Relaxed structures from a DFT study of these cases, among others:
- the reaction HF(g) → HF(surface, split or whole) on a rearranged form of amorphous HfO2 with F, after adsorbing 0.8 HF per nm²
- the removal of one surface atom as HfF4(g) on a rearranged form of amorphous HfO2 with F, after adsorbing 0.8 HF per nm²
- the reaction HF(g) → HF(surface, split or whole) on a rearranged form of amorphous HfO2 with F, after adsorbing 1.7 HF per nm²
- the removal of one surface atom as HfF4(g) on a rearranged form of amorphous HfO2 with F, after adsorbing 1.7 HF per nm²
- the removal of one surface atom as H2O(g) on a rearranged form of amorphous HfO2 with F, after adsorbing 1.7 HF per nm²
- the reaction HF(g) → HF(surface, split or whole) on a rearranged form of amorphous HfO2 with F, after adsorbing 3.3 HF per nm²
- the removal of one surface atom as HfF4(g) on a rearranged form of amorphous HfO2 with F, after adsorbing 3.3 HF per nm²
- the removal of one surface atom as H2O(g) on a rearranged form of amorphous HfO2 with F, after adsorbing 3.3 HF per nm²

They can include metastable forms and reference structures, such as a clean host or a free molecule. Learned potentials proposed many of the starting structures, and made any amorphous part.

The surface at one coverage (F16H14Hf28O55), relaxed in r2SCAN+rVV10 with the first 49 atoms held:
113
Lattice="11.0452 0 0 -0.3012 10.8186 0 0 0 32" pbc="T T F"
H 3.936 6.808 2
O 4.147 7.473 2.655
H 0.503 1.544 3.021
H 2.618 3.776 3.005
O 1.034 0.885 3.479
O 1.971 3.436 3.627
H 6.892 8.544 3.691
O 1.544 9.102 3.87
O 9.528 8.735 4.066
Hf 3.057 7.979 4.209
H 4.377 10.627 4.22
O 2.018 6.307 4.3
O 4.565 9.685 4.311
O 6.901 8.257 4.61
Hf -0.088 9.996 4.559
O 10.165 4.413 4.75
Hf 2.333 1.742 4.914
O 4.261 1.958 4.916
Hf 1.026 4.792 4.981
H 6.879 6.044 4.958
O 9.872 0.572 5.287
O 6.962 5.309 5.578
O 7.571 2.533 5.751
Hf 8.725 8.243 5.782
O 1.72 0.124 5.932
Hf 5.617 9.168 6.042
O 1.548 3.061 6.13
Hf 8.717 4.309 6.109
O 3.958 7.954 6.117
Hf 5.618 2.347 6.356
O 9.403 6.454 6.389
O 10.53 9.066 6.431
O 5.564 0.263 6.567
Hf 8.797 1.012 6.78
O 7.66 9.826 6.836
O 0.983 5.385 6.872
O 5.046 4.194 6.951
O 6.887 7.56 6.973
O 9.74 2.813 7.215
Hf 6.206 5.764 7.69
O 1.466 8.172 7.661
Hf 0.733 10.249 7.7
Hf -0.152 6.857 7.828
Hf 0.517 3.438 7.92
O 7.726 4.499 7.956
O 4.279 2.079 8.061
O 6.846 1.814 8.203
Hf 3.387 7.977 8.179
O 5.192 9.052 8.168
O 9.969 0.148 8.209
O 1 1.472 8.312
O 4.189 6.15 8.312
O 2.795 10.161 8.558
Hf 5.278 0.304 8.669
O 10.377 5.111 8.739
Hf 3.973 3.931 8.755
O 9.449 8.066 8.828
Hf 7.418 8.722 8.814
O 2.052 4.027 9.139
O 6.786 6.876 9.424
Hf 7.584 3.163 9.542
O 5.801 4.395 9.575
O 0.451 9.85 9.71
O 6.678 10.433 9.724
Hf 10.686 1.023 9.923
O -0.058 3.083 10.111
O 8.756 1.696 10.21
O 0.526 6.925 10.23
O 3.204 8.221 10.341
O 4.38 0.425 10.456
H 5.63 4.736 10.484
Hf 2.28 10.275 10.636
O 3.858 3.009 10.67
O 8.25 4.739 10.687
Hf 10.317 5.054 10.757
F 3.377 5.669 10.828
H 4.076 8.099 10.769
O 8.012 8.632 10.884
Hf 10.166 8.552 10.881
O 1.514 1.173 10.989
F 6.354 2.261 10.995
Hf 1.881 3.179 11.067
Hf 7.491 6.62 11.317
O 9.641 10.522 11.292
Hf 7.954 0.12 11.53
O 9.479 6.698 11.628
O 1.043 4.852 11.785
Hf 1.942 6.74 11.773
F 5.596 7.727 11.758
O 1.176 8.882 11.895
F 5.894 5.298 11.963
Hf 4.556 1.688 12.085
F 6.051 0.287 12.454
F 9.823 3.605 12.498
F 3.339 0.059 12.6
H 9.171 2.792 12.579
F 8.428 1.742 12.741
H 1.05 9.078 12.834
F 2.8 2.585 12.861
F 3.418 7.838 12.892
O 9.992 8.736 13.165
F 7.818 9.933 13.24
F 3.412 5.479 13.328
Hf 5.012 6.644 13.45
F 7.172 6.806 13.385
F 0.919 6.859 13.426
H 9.125 9.172 13.392
F 5.419 2.696 13.544
H 10.061 7.885 13.617
H 5.524 4.036 14.3
O 5.596 4.947 14.7
F 5.125 7.628 15.051
H 6.426 5.001 15.183
